First-principles data

Calculations on Hf2TaNbTe8 [C2/m] with rev-vdW-DF2 yield a volume of 27.9 Å³/atom.
Calculations on a sheet of BiSbTe3 [P2/m] (2 layers) with PBEsol+D3 yield an electron affinity of 4.36 eV.